Simulation summary

crystal  space group  case  functional  remark  result
LaPd$_2$Ga(11-20) slab  R-3m  6.6 Å film  HSE06 hybrid DFT  -  density of states within about 0.2 eV of the Fermi level 0.467 states/eV per atom
Cs$_2$MgCl$_4$(100) slab  I4/mmm  7.6 Å film  HSE06 hybrid DFT  -  calculated smallest direct gap 5.378 eV
CsMnVCl$_6$(11-20) slab  P312  12.6 Å film  DFT (PBEsol)  -  density of states within about 0.2 eV of the Fermi level 0.579 states/eV per atom; spin polarisation near the Fermi level 100 %; largest spin moment on one atom 4.381 μB
HfS$_2$ (hafnium(IV) sulfide)  -  2D sheet  TM  -  electron affinity 5.04 eV
Pd2CuAl3  P-3m1  (11-20) surface, 8.5 Å film  r2SCAN meta-GGA  -  surface energy 1.31 J/m2
Sc$_5$HfN$_4$  C2/m  -  r2SCAN meta-GGA  -  calculated band gap 0.00 eV
SO$_3$ (sulfur(VI) oxide)  P2$_1$/c  substitutional Nb on the S site, 1 in 8  OFR2  doubtful: it includes the strain energy of another functional's geometry  substitution energy -3.58 eV
ordered SrSe$_{0.8}$Te$_{0.2}$(100) slab  I4/m  14.9 Å film  HSE12s+SOC  -  calculated band gap 2.70 eV
ZnSiO$_3$ (zinc metasilicate)  Pnma  (001) surface, 9.6 Å film  DFT (PBEsol)  -  ionization energy 6.90 eV
V$_4$Al$_5$  I4/mmm  substitutional Mn on the vanadium site, 1 in 12  r2SCAN meta-GGA  doubtful: the cells may be in different spin or electronic states, so their differences needn't come from the stated change  lattice constant a 8.546 Å; lattice constant c 3.636 Å; mean distance from the doped site to its 12 nearest neighbours 2.765 Å; change in volume per atom 3.728 %
ordered W$_{0.5}$Mo$_{0.5}$S$_{0.5}$Se$_{1.5}$  Pmm2  neutral Mo-on-Se antisite (site 2 of 3), 48-atom cell  HSE06 hybrid DFT  -  calculated widest gap near the Fermi level 1.306 eV; calculated gap between filled and empty levels 1.306 eV; net spin moment of the cell 2 μB; largest spin moment on one atom 1.991 μB
MgPdCuO$_4$  Imma  substitutional Zn on the Cu site, 1 in 4  HISS  -  calculated widest gap near the Fermi level 2.728 eV; calculated gap between filled and empty levels 2.728 eV; net spin moment of the cell 3 μB; largest spin moment on one atom 0.790 μB